First-principles data

PBEsol predicts that the Al interstitial migrating along the Σ3 (111)[1-10] symmetric tilt boundary of a bicrystal of CsCl-type RhAl (remark: not checked against measurements) has a segregation energy from the same defect in bulk RhAl (negative if bound) of -6.70 eV.